Task: estimate the LDA result for a Ge6MoNb2(001) slab [No. 21] (13.4 Å thick film).
Answer: work function 4.26 eV

Q: What does LDA give for an InMg2PtSr(100) slab [No. 107] (8.7 Å thick film)?
A: The density of states within about 0.2 eV of the Fermi level is 0.594 states/eV per atom.

Task: estimate the HSE result for AtBa2NaO6 [No. 225].
Answer: longitudinal speed of sound in a polycrystal 4.629 km/s, transverse speed of sound in a polycrystal 2.699 km/s and elastic Debye temperature 358.9 K

Task: estimate the r²SCAN result for an Au6Cu5Ni(001) slab [No. 71] (6.0 Å thick film).
Answer: mean distance to the nearest neighbour 2.641 Å, distance between the film's outermost nuclei 4.035 Å and shortest distance between two atoms 2.602 Å